Calculated properties

wurtzite GaP (space group P63mc) (-1.5% biaxial strain in the (10-10) plane) was studied in PET-OMat-S (machine-learned potential), where its elastic strain energy equals 4.915 meV/atom and its mean in-plane stress σ_∥ (positive = tensile) equals -2.559 GPa.
Within HSE06 hybrid DFT, chalcopyrite CdSiAs2 (space group I-42d) (+4.5% shear strain between [110] and [001]) is found to have a lowest q = 0 optical phonon frequency ν_opt (minus sign if imaginary) of 52.21 cm⁻¹.
ZrTi2SSe5 (space group P3m1) was studied in rVV10, where its lowest q = 0 optical phonon frequency ν_opt (minus sign if imaginary) equals 23.91 cm⁻¹.
K2PdS2 (space group Immm) was studied in PET-OMat-S+D3(BJ) (machine-learned potential), where its atomic volume equals 23 Å^3/atom.